Simulation summary

Crystal & System & Functional & Remark & Change in adsorption energy from the clean surface (positive if weaker) [eV] \\
\hline
Mo(CH2CHCH2)Cp(CO)2 adsorbed on Mo(321) precovered with 6.6 CO per nm² & 1.67 nm² cell & optB88-vdW//rev-vdW-DF2 & the same calculation in rev-vdW-DF2 missed its lab check on clean surfaces; an adsorbate's ring lies on the surface, and has nearly left its metal; an adsorbed state may be short-lived & 1.64 \\
CH$_3$CH$_2$I adsorbed on the Rh(111) surface with 1.9 preadsorbed Cp ligands per nm² & 1.57 nm² cell & optB88-vdW//rev-vdW-DF2 & the same calculation in rev-vdW-DF2 missed its lab check on clean surfaces; the clean surface's cell may differ in width & 0.17 \\